Simulation summary

* CsCdAuS₂ (space group Cmme, #67): r²SCAN+rVV10 net magnetic moment 0.0 μB per atom